DFT results

compound	case	theory	remark	harmonic vibrational wavenumber ν̃ [1/cm]
amorphous SiO2 with 4.1 OH/nm²	band of the twist of CH2 bonded to C and Si (mixed with the rock of CH3 bonded to C; the higher in wavenumber of 2 such; one mode per cell) at the reacting site after the step O-H* + O-Si(nPr)Cl2* → (O)2Si(nPr)Cl* + HCl (earlier: Si(nPr)Cl3 binds at O-H and loses Cl as HCl), 1.5 nm² per periodic cell	rev-vdW-DF2	such values missed their lab check in r2SCAN+rVV10; one small patch, and a learned potential made the glass; the product may have lower forms	1202